When Zn at the Σ7 (0001) twist grain boundary in hcp Ru (substituting for Ru, 0.75 solute atoms per nm²) is calculated with r²SCAN, the shortest Zn-Ru distance is 2.58 Å, the Bader charge of the Zn solute is 0.30 e and the expansion normal to the boundary, relative to the clean one is 0.00 Å.